Simulation summary

Compound	Space group	Case	Functional	Result
2H-aluminum monophosphide	-	-	PW91	polycrystalline shear modulus in the Voigt-Reuss-Hill approximation 45.19 GPa; E_VRH 114.2 GPa; elastic constant C11 146.1 GPa; elastic constant C12 53.97 GPa; elastic constant C13 38.76 GPa
WHfO5	Pm	-	PET-OMat-S (machine-learned potential)	average volume per atom 14 Å³/atom
Ru2CeMgO6	R32	P = 2 GPa	DFT-r2SCAN	total magnetic moment per atom 0.2 μB/atom
η2-CuAl	-	+1.6% isotropic strain within the (100) plane	DFT-PBE	first-shell Al bond distance (max.) 3.107 angstrom; strain perpendicular to the (100) plane -1.034 %